Simulation summary

We ran SOGGA11 on Ti substituting for Sc (site 1 of 3) in Sc3ZrGe2C2 (space group P3m1) (1 in 12) (remark: doubtful: it includes the strain energy of another functional's geometry) and found that its substitution energy is -0.2 eV.

When the (11-20) face of PtPd<sub>5</sub> (space group #187) (5.4 Å film) is calculated with PET-OMAD-S (machine-learned potential), the surface energy is 1.9 J/m2.